{"formula": "bare W(110)", "case": "reaction [C4H7O]* + HfI4 → I* + [C4H7O]HfI3* at a full inhibitor layer of butanal (bound by butanal → C4H7O* + ½ H2; 4.0 per nm²), 1.48 nm² cell, gas at 10 Pa", "xc": "transition-state theory on rev-vdW-DF2//r²SCAN+rVV10", "remark": "not checked against measurements; a product has no bond to the surface, and might desorb; from a constrained structure, not a true saddle; the top may be a constrained point on the way into the layer; with estimated vibrations", "log10(k_rev/s⁻¹) at 250 °C": 4.8}